Q: What does r2SCAN+rVV10 give for the band of the antisymmetric C-H stretch of CH3 bonded to Al (8 modes per cell) at the reacting site after the step O-SiMe3* + Al2Me6 → O-Al2Me5* + SiMe4 (earlier: SiMe3(NMe2) binds at O-H and loses NMe2 as HNMe2) on α-cristobalite SiO2(101) slab bearing 4.9 single silanols (≡Si-OH) per square nanometer of surface (A_cell = 1.6 nm²) (remark: the product may have lower forms)?
A: The average bond length for the stretching mode is 1.096 Å and the Cartesian force constant of the bonded pair projected onto the bond axis is 29.6 eV/Å².